Simulation summary

tetragonal ScRu$_{2}$P$_{2}$ (100) surface in I4/mmm, slab thickness = 7.9 Å
functional: HSE
work function: 4.5 eV

MgLa3Al2 in P4/mmm, (110) surface, 10.6 Å film
functional: WC
work function: 2.1 eV

trigonal In$_{2}$AlPAs$_{2}$ (10$\bar{1}$0) surface in P$\bar{3}$m1, slab thickness = 10.0 Å
functional: HSE
work function: 4.3 eV

tetragonal NiAg$_{2}$Cu$_{4}$ (100) surface in I4mm, slab thickness = 6.9 Å
functional: r²SCAN
remark: doubtful: the cells may differ in a second way, such as a distortion that only some of them made, so their differences needn't come from the stated change
work function: 4.2 eV

Mg3PdZn in C2/m, (110) surface, 8.7 Å film
functional: HSE
work function: 3.5 eV

Ti$_{3}$Mo$_{2}$, (0001) slab, film thickness ~9 Å, {111}-oriented with respect to the parent cubic axes
functional: r²SCAN
work function: 3.7 eV

Sc4CSn2 in I4/mmm, (001) surface, 22.2 Å film
functional: GGA-PBEsol
work function: 3.7 eV

tetragonal YPdAuAg (100) surface in I$\bar{4}$m2, slab thickness = 4.2 Å
functional: GGA-PBEsol
work function: 4.1 eV

tetragonal Ag$_{4}$SnSe$_{5}$ (001) surface in I4/m, slab thickness = 8.2 Å
functional: HISS
work function: 5.5 eV

tetragonal TaCo$_{4}$Al$_{5}$ (101) surface in P4/mmm, slab thickness = 8.3 Å
functional: r²SCAN
work function: 4.0 eV

tetragonal Y$_{3}$ScAg$_{2}$ (101) surface in P4/mmm, slab thickness = 13.6 Å
functional: HSE
work function: 3.4 eV

tetragonal V$_{2}$WSi$_{2}$ (100) surface in P4/mbm, slab thickness = 16.1 Å
functional: r2SCAN+SOC
work function: 4.7 eV